Computed values

Within phonons alone in PBEsol, at 300 K, tetragonal AcRu2Ge2 (I4/mmm) is found to have an electron mean free path at room temperature of 11.3 nm.

hexagonal Mg2Hg (P-62m) was studied in phonons alone in PBEsol, at 300 K, where its electron mean free path at room temperature equals 16.3 nm.

orthorhombic BaAu (Pnma) was studied in phonons alone in PBEsol, at 300 K, where its electron mean free path at room temperature equals 6.3 nm.

Within phonons alone in PBEsol, at 300 K, SrPtAs (P63/mmc) is found to have an electron mean free path at room temperature of 3.0 nm.

rock-salt YSe (Fm-3m) was studied in phonons alone in r2SCAN, at 300 K, where its electron mean free path at room temperature equals 2.9 nm.

cubic ScCuSn (F-43m) was studied in phonons alone in PBEsol, at 300 K, where its electron mean free path at room temperature equals 22.9 nm.

Within phonons alone in PBEsol, at 300 K, tetragonal CaMgGa3 (I-4m2) is found to have an electron mean free path at room temperature of 13.2 nm.

Within phonons alone in PBEsol, at 300 K, tetragonal LiLaBi2 (P4/nmm) is found to have an electron mean free path at room temperature of 8.7 nm.